Calculated properties

When TlCl (Pm-3m) is measured, the zone-centre TO phonon is 63.7 cm⁻¹ (table mostly at 300 K). With PBE, we obtain for rocksalt TlCl in #225 (remark: without LO-TO splitting) a top zone-centre optical mode of 66 cm^-1.